Simulation summary

Q: What does DFT-PBEsol give for MnPtSi2 in P21/m?
A: The ρ$_{calc}$ is 9.63 g/cm^3 and the total DOS at the Fermi energy is 0.49 per eV per atom.

Task: estimate the hybrid DFT (HSE06) result for Be1 Mg3 O4 in P1.
Answer: computed band gap 6.23 eV

Task: estimate the r²SCAN+U result for Ir1 O3 V1 in Pm.
Answer: formation energy per atom -1.72 eV atom⁻¹

Task: estimate the r²SCAN+rVV10 result for Mg1 Ru2 Te5 in Cmc2$_1$.
Answer: magnetic moment per atom 0.00 μ_B/atom

Task: estimate the r²SCAN+rVV10 result for Ir1 O5 Sb2 in Pmmn.
Answer: atomic volume 12.7 Å³/atom

Q: What does r²SCAN+rVV10 give for Mg3SbP in Ibca?
A: The atomic volume is 25.2 Å³/atom.

Task: estimate the DFT (r2SCAN) result for ZnGa$_2$S$_4$ (zinc gallium sulfide) in Imma.
Answer: atomic volume 18.1 Å³/atom

Task: estimate the DFT (r2SCAN) result for ZrGaSi2 in Pmmn.
Answer: atomic volume 17.2 Å³/atom